DFT results

DyMn2Si2 [I4/mmm]; r2SCAN; theoretical density: 6.94 g cm⁻³; signed distance to the hull of all other phases (positive above): -55 meV per atom; density of states at the Fermi level: 0.38 per eV per atom
Pb2IrO6 [Pnnm]; r2SCAN; theoretical density: 9.11 g cm⁻³; signed distance to the hull of all other phases (positive above): 31 meV per atom; cohesive energy of the solid: 4.28 eV per atom; density of states at the Fermi level: 0.11 per eV per atom
Ac3Ag3Bi4 [I-43d]; r2SCAN; theoretical density: 10.12 g cm⁻³; signed distance to the hull of all other phases (positive above): 24 meV per atom; cohesive energy of the solid: 3.59 eV per atom
ScFe4Si2 [Pnnm]; r2SCAN; theoretical density: 5.85 g cm⁻³; signed distance to the hull of all other phases (positive above): 18 meV per atom; cohesive energy of the solid: 4.96 eV per atom; density of states at the Fermi level: 0.49 per eV per atom
Ba24W7MoO48 [Fm-3m]; HSE06; theoretical density: 6.56 g cm⁻³; signed distance to the hull of all other phases (positive above): 102 meV per atom
Ca3Ag8 [Im-3m]; r2SCAN; theoretical density: 6.69 g cm⁻³; signed distance to the hull of all other phases (positive above): 38 meV per atom; cohesive energy of the solid: 2.86 eV per atom; density of states at the Fermi level: 0.41 per eV per atom
Nb5S4 [I4/m]; r2SCAN+D4; theoretical density: 6.38 g cm⁻³; signed distance to the hull of all other phases (positive above): 6 meV per atom; density of states at the Fermi level: 0.52 per eV per atom
Ag16Cd7TiSi8O32 [P1]; r2SCAN; theoretical density: 6.25 g cm⁻³; signed distance to the hull of all other phases (positive above): 94 meV per atom; cohesive energy of the solid: 4.46 eV per atom
Ti2AlSb3 [P-4m2]; r2SCAN; theoretical density: 6.64 g cm⁻³; signed distance to the hull of all other phases (positive above): 57 meV per atom; cohesive energy of the solid: 3.84 eV per atom; density of states at the Fermi level: 0.43 per eV per atom
Y8NbPd7Bi8 [F-43m]; r2SCAN; theoretical density: 8.73 g cm⁻³; signed distance to the hull of all other phases (positive above): 126 meV per atom; cohesive energy of the solid: 4.48 eV per atom; density of states at the Fermi level: 0.03 per eV per atom
ordered Mg0.2Cd0.8Se [I-4]; r2SCAN+rVV10; theoretical density: 5.17 g cm⁻³; signed distance to the hull of all other phases (positive above): 6 meV per atom; cohesive energy of the solid: 2.93 eV per atom
Ba2CdCl6 [P2_1/c]; r2SCAN+rVV10; theoretical density: 3.92 g cm⁻³; signed distance to the hull of all other phases (positive above): 12 meV per atom; cohesive energy of the solid: 4.00 eV per atom
hexagonal zirconium ruthenium phosphide; r2SCAN; theoretical density: 8.12 g cm⁻³; signed distance to the hull of all other phases (positive above): 17 meV per atom; cohesive energy of the solid: 6.33 eV per atom; density of states at the Fermi level: 0.76 per eV per atom
Bi8Mg16ZnO36 [P1], spin polarisation off; r2SCAN; theoretical density: 6.37 g cm⁻³; cohesive energy of the solid: 4.46 eV per atom
HgZnSn2As4 [I-4]; r2SCAN+rVV10; theoretical density: 6.30 g cm⁻³; signed distance to the hull of all other phases (positive above): 14 meV per atom; cohesive energy of the solid: 2.84 eV per atom; density of states at the Fermi level: 0.00 per eV per atom
In3Te [Imma]; r2SCAN+rVV10; theoretical density: 6.90 g cm⁻³; signed distance to the hull of all other phases (positive above): 54 meV per atom; cohesive energy of the solid: 2.78 eV per atom; density of states at the Fermi level: 0.36 per eV per atom